{"formula": "rhombohedral ordered Cd0.4Zn0.6Se0.6Te0.4", "sg": "R3m, no. 160", "xc": "HSE06", "mean electron effective mass [m_e]": 0.12}
{"formula": "YAlP2", "sg": "P3m1", "xc": "vdW-DF2", "mean electron effective mass [m_e]": 0.18}
{"formula": "rhombohedral thallium indium disulfide", "sg": "R3m, no. 160", "xc": "SCAN", "mean electron effective mass [m_e]": 0.30}
{"formula": "trigonal Rb2KAlF6", "sg": "P-3m1, no. 164", "xc": "PBEsol", "mean electron effective mass [m_e]": 0.66}
{"formula": "tetragonal Ba2TlNbO6", "sg": "I4/m, no. 87", "xc": "LDA", "mean electron effective mass [m_e]": 0.33}
{"formula": "trigonal RbGeSbBr6", "sg": "P312, no. 149", "xc": "MS-B86bl", "mean electron effective mass [m_e]": 0.83}
{"formula": "trigonal Ca2GeSe3", "sg": "P-3m1, no. 164", "xc": "LDA", "mean electron effective mass [m_e]": 0.22}
{"formula": "LiZnAs", "sg": "P63/mmc", "xc": "WC", "mean electron effective mass [m_e]": 0.08}
{"formula": "tetragonal KMg4SbBi2", "sg": "P4/mmm, no. 123", "xc": "HLE17", "mean electron effective mass [m_e]": 0.30}
{"formula": "tetragonal RbCsZnO2", "sg": "I4mm, no. 107", "xc": "r²SCAN", "mean electron effective mass [m_e]": 0.55}
{"formula": "CsTlBr2", "sg": "R-3m", "xc": "TASK", "mean electron effective mass [m_e]": 0.60}
{"formula": "orthorhombic MgPb4Se4S", "sg": "Immm, no. 71", "xc": "r²SCAN", "mean electron effective mass [m_e]": 0.21}
{"formula": "HfTiS4", "sg": "Pmn21", "xc": "SCAN+rVV10", "mean electron effective mass [m_e]": 0.86}
{"formula": "tetragonal Sr2H2BrI", "sg": "P4mm, no. 99", "xc": "HSE06", "mean electron effective mass [m_e]": 0.49}
{"formula": "triclinic ordered Zn0.75Cd0.25P2", "sg": "P1, no. 1", "xc": "LDA", "mean electron effective mass [m_e]": 0.52}
{"formula": "SrPb5Te6", "sg": "C2/m", "xc": "PBEsol", "mean electron effective mass [m_e]": 0.15}
{"formula": "K2BaSrI6", "sg": "C2/m", "xc": "r2SCAN+rVV10+SOC", "mean electron effective mass [m_e]": 0.75}
{"formula": "hexagonal KBeSb", "sg": "P-6m2, no. 187", "xc": "LDA", "mean electron effective mass [m_e]": 0.43}
{"formula": "trigonal ordered Ga0.75Al0.25Sb0.25As0.75", "sg": "P3m1, no. 156", "xc": "HSE06", "remark": "doubtful: the gap is so narrow that the bands may be inverted", "mean electron effective mass [m_e]": 0.06}
{"formula": "orthorhombic NH4At", "sg": "Imm2, no. 44", "xc": "r²SCAN", "mean electron effective mass [m_e]": 0.29}
{"formula": "tetragonal AgCuMgSiSe4", "sg": "I-4, no. 82", "xc": "PBEsol", "mean electron effective mass [m_e]": 0.11}
{"formula": "tetragonal Cs2SeI4", "sg": "I4/mmm, no. 139", "xc": "LAK", "mean electron effective mass [m_e]": 0.51}
{"formula": "rhombohedral Ga2AlBAs4", "sg": "R3m, no. 160", "xc": "r2SCAN+D3(BJ)", "mean electron effective mass [m_e]": 0.11}
{"formula": "orthorhombic Ga5AlP4Sb2", "sg": "Pmm2, no. 25", "xc": "LDA", "remark": "doubtful: the gap is so narrow that the bands may be inverted", "mean electron effective mass [m_e]": 0.08}